{"compound": "tetragonal AlPt₂MgSr", "space_group": "I4̄m2, tetragonal", "method": "DFT (r2SCAN)", "E_f [eV per atom]": -0.96}